Compound & Space group & System & Functional & Result & observed \\
\hline
zinc-blende GaP & - & - & DFT-PBEsol & lattice parameter along the a axis 5.437 Å; mass per unit volume 4.162 g/cc; average nearest-neighbor distance 2.354 Å & a = 5.451 Å (cubic, 300 K), density 4.138 g/cm³ (cubic, 300 K) \\
CoFe2O4 & #227 & - & DFT-PBEsol & lattice parameter along the a axis 8.017 Å; mass per unit volume 6.050 g/cc; average nearest-neighbor distance 1.896 Å; min. Co–1NN distance 1.885 Å; d_max from Co to its first coordination shell 1.885 Å & a = 8.38 Å, density 5.29 g/cm³ (spinel, X-ray density) \\
Mo2SSe3 & P3m1 & - & PBE+D3(BJ) & lattice parameter along the a axis 3.242 Å; unit cell dimension c 12.54 Å; mass per unit volume 6.702 g/cc; average nearest-neighbor distance 2.485 Å; min. S–1NN distance 2.412 Å; d_max from S to its first coordination shell 2.412 Å & - \\
Co3NiSi8 & #221 & - & DFT (LDA) & lattice parameter along the a axis 5.295 Å; mass per unit volume 5.148 g/cc; average nearest-neighbor distance 2.289 Å & - \\
Ga3Al & I4/mmm & at 16 GPa & DFT-PBE & lattice parameter along the a axis 3.930 Å; unit cell dimension c 7.880 Å; mass per unit volume 6.442 g/cc; average nearest-neighbor distance 2.779 Å; min. Al–1NN distance 2.779 Å; d_max from Al to its first coordination shell 2.783 Å & - \\
Ta2O5 & #65 & -1.5% axial strain in the [100] direction & DFT-PBE & lattice parameter along the a axis 3.813 Å; b lattice parameter 13.26 Å; unit cell dimension c 3.893 Å; mass per unit volume 7.456 g/cc; average nearest-neighbor distance 1.944 Å; min. O–1NN distance 1.915 Å & unstrained Ta2O5 (phase not stated): density 7.8 g/cm³ \\
Ru3Ir2Co & #12 & (100) biaxial strain, ε = -1% & DFT-PBEsol & lattice parameter along the a axis 8.823 Å; b lattice parameter 2.633 Å; unit cell dimension c 7.355 Å; mass per unit volume 16.01 g/cc; average nearest-neighbor distance 2.581 Å; min. Co–1NN distance 2.569 Å & - \\
CdSc2S4 & C2 & - & DFT (LDA) & lattice parameter along the a axis 7.839 Å; b lattice parameter 11.16 Å; unit cell dimension c 5.543 Å; mass per unit volume 3.201 g/cc; average nearest-neighbor distance 2.426 Å & - \\
Ba3Pb3Nb4S16 & #12 & - & DFT-PBEsol & lattice parameter along the a axis 17.73 Å; b lattice parameter 6.810 Å; unit cell dimension c 12.32 Å; mass per unit volume 4.497 g/cc; average nearest-neighbor distance 2.419 Å; β angle of the conventional unit cell 107.8 ° & - \\
H2CoSeO5 & C2/c & - & DFT-PBE & lattice parameter along the a axis 7.086 Å; b lattice parameter 8.167 Å; unit cell dimension c 7.659 Å; mass per unit volume 3.646 g/cc; average nearest-neighbor distance 1.496 Å; β angle of the conventional unit cell 115.4 ° & - \\
SiC & #51 & - & DFT-r2SCAN & lattice parameter along the a axis 2.597 Å; b lattice parameter 3.418 Å; unit cell dimension c 4.794 Å; mass per unit volume 3.130 g/cc; average nearest-neighbor distance 1.760 Å; closest interatomic contact involving silicon 1.954 Å & SiC (phase not stated): density 3.16 g/cm³ \\
In2GaAl2P5 & #160 & - & DFT-PBEsol & lattice parameter along the a axis 3.976 Å; unit cell dimension c 48.82 Å; mass per unit volume 3.787 g/cc; average nearest-neighbor distance 2.394 Å; min. P–1NN distance 2.348 Å; d_max from P to its first coordination shell 2.544 Å & - \\